Calculated properties

Formula, Space group, Case, Theory, Remark, Result, experiment
AgCuAl2S2Te2, "C2, No. 5", -, HSE06, -, computed Eg^dir 1.941 eV, -
LaCuN, "P4/nmm, No. 129", -, r2SCAN, -, "density of electronic states g(E) within roughly 0.2 eV on either side of the Fermi level 0.327 states/eV per atom; free-carrier plasma energy averaged over all directions 3.772 eV; intraband plasma energy for polarisation parallel to the basal plane 2.981 eV; ħω_p,c 4.990 eV; direction-averaged resistivity scaling figure of merit (ρ0λ) 20.14 10⁻¹⁶ Ω m²; basal-plane ρλ 33.96 10⁻¹⁶ Ω m²", -
CaPdAl6, "P4/mmm, No. 123", -, HISS, -, lowest zone-center optical phonon frequency (negative if imaginary) 109.0 cm^-1, -
K2TaNbO6, "Imm2, No. 44", -, N12, -, computed E_gap 2.09 eV, KTa0.5Nb0.5O3 (alloy): band gap = 3.6 eV
HfS2Cl2, "P-1, No. 2", -, LDA, doubtful: it includes the strain energy of another functional's geometry, ΔHf -1.58 eV per atom, -
LiSn2Cl5, "P1, No. 1", -, PBEsol, -, bulk modulus B0 12 GPa, -
tellurium (Te), "Pm-3m, No. 221", -, LDA, -, density of electronic states g(E) within roughly 0.2 eV on either side of the Fermi level 0.560 states/eV per atom; average electron speed at the Fermi level 15.69 10⁵ m/s; relative energy vs. the P3121 polymorph 16.98 meV per atom, -
TiF, R-3m, at 1.5 GPa, HISS, -, computed E_gap 0.00 eV, -
Y3AuCu2, "P4/mmm, No. 123", -, PBEsol, -, "elastic tensor component C33 125.1 GPa; elastic tensor component C44 38.74 GPa; free-carrier plasma energy averaged over all directions 4.823 eV; intraband plasma energy for polarisation parallel to the basal plane 5.010 eV; ħω_p,c 4.425 eV; direction-averaged resistivity scaling figure of merit (ρ0λ) 12.39 10⁻¹⁶ Ω m²", -
ScPd2Al3, P6/mmm, -, PBEsol, -, volume per atom 16.4 Å³/atom, -
Ta3MoV2C6, "P4mm, No. 99", -, HSE06, -, volume per atom 10.2 Å³/atom, -
BaAgAuSe2, "Cmme, No. 67", on the lattice of BaAgAuS2, HSE06, -, computed Eg^dir 1.302 eV, -
MnP-type platinum monogermanide, "Pnma, No. 62", -0.75% biaxial strain in the (100) plane, PBEsol, -, lowest zone-center optical phonon frequency (negative if imaginary) 49.78 cm^-1, -
Li2MgHgF6, "R3, No. 146", +2% uniaxial strain along [0001], M06-2X, -, computed E_gap 8.57 eV, -
IrSbAs, "P21/c, No. 14", -, PET-OMAD-S (machine-learned potential), without LO-TO splitting, top zone-centre optical mode 292 cm^-1, -
Ca2La4CoNi3, Cm, -1% biaxial strain in the (001) plane, r2SCAN+SOC, -, volume per atom 26.3 Å³/atom, -